DFT results

PbRu2SnO6 (P4/mmm) / SevenNet-0 (machine-learned potential) / volume: 12.6 Å³ per atom
CoRh (P21/m), on the lattice of CoFe / PBE (remark: doubtful) / mean Fermi velocity: 2.055 10⁵ m/s